| Compound | Space group | System | Method | Remark | Result |
|---|---|---|---|---|---|
| S$_{2}$Si | C2/m | - | B3LYP | - | calculated bandgap energy 2.28 eV |
| Bi$_{2}$CaO$_{6}$ | P$\bar{3}$1m | (10$\bar{1}$0) biaxial strain, ε = +0.5% | GGA-PBEsol | - | strain energy per atom 0.169 meV per atom; mean biaxial stress (tension positive) 0.634 GPa |
| Ba$_{2}$IrLaO$_{6}$ | C2/m | (001) biaxial strain, ε = +1% | r²SCAN | - | density of electronic states g(E) within roughly 0.2 eV on either side of the Fermi level 0.359 states/eV per atom; DOS spin polarization near E$_{F}$ -100 %; maximum atom-resolved spin moment 1.202 Bohr magnetons; strain energy per atom 1.229 meV per atom; mean biaxial stress (tension positive) 1.386 GPa |
| HfZr3Co4Fe4In4 | P-43m | - | HSE | - | calculated bandgap energy 0.83 eV |
| BiNbO$_{4}$ | P$\bar{1}$ | - | r²SCAN | - | electron effective mass 1.06 m_e |
| C$_{2}$F$_{2}$O$_{4}$Xe | C2/m | - | HSE06+D3(BJ) | - | lowest zone-center optical phonon frequency (negative if imaginary) 55.18 cm^-1 |
| HfLuN$_{4}$Ti$_{2}$ | P2/m | - | PET-OMat-S (machine-learned potential) | without LO-TO splitting | highest-frequency Γ mode without LO–TO splitting 596 cm^-1 |
| HfMo$_{2}$Si$_{4}$Zr$_{3}$ | Amm2 | - | r²SCAN | - | lattice parameter a 3.783 angstrom; b-axis lattice constant 9.481 angstrom; unit-cell parameter c 9.470 angstrom; mass per unit volume 7.396 g/cm³; average nearest-neighbor distance ⟨d$_{NN}$⟩ 2.556 angstrom |